Calculated properties

Formula  Symmetry  Functional  Largest long-lived d-shell local moment in the paramagnetic state [μB]  Maximum short-time (τ = 0) d-shell moment [μB]  Quasiparticle mass renormalization
Ni2Se  Cmcm  PBEsol+DMFT  0.170  1.039  1.575
CoNi2  C2/m  PBEsol+DMFT  1.081  1.691  2.488